Computed values

Within HSE06+D3(BJ), C4H9As7 (P21/m) (remark: doubtful) is found to have a calculated band gap of 0.38 eV.
Sn3O4 (P21/c) was studied in rVV10, where its bulk modulus K equals 40 GPa.